DFT results

1. pyrrole adsorbed on amorphous Si3N4 with 4.3 NH2 and 4.3 NH per nm², coverage 0.86 per nm², intact: RPBE-D3//r2SCAN+rVV10 (remark: not checked against measurements; one small patch, and a learned potential made the glass; the surface is metastable, as it has a lower form) electronic adsorption energy ΔE_ads, exothermic negative -0.82 eV
2. hydroxylated α-cristobalite SiO2(101) with 4.9 single silanols per nm², reaction O-Hf(C5H5)(NMe2)2* + MeOH → O-Hf(C5H5)(NMe2)(OMe)* + HNMe2 (co-reactant's ligand exchange; following O-H* + HfCp(NMe2)3 → O-Hf(C5H5)(NMe2)2* + HNMe2; the grafted Hf is bonded to one O of the surface), surface supercell of 1.63 nm²: rev-vdW-DF2//r2SCAN+rVV10 (remark: not checked against measurements) E_ads of the unreacted molecule (negative = bound) -0.79 eV, E(separated products) − E(separated reactants) -0.50 eV, overall reaction energy at the best site found, separated reactants to separated products -0.74 eV, E_rxn with the gaseous product still adsorbed, relative to the separated reactants -0.63 eV, desorption energy of the volatile product 0.13 eV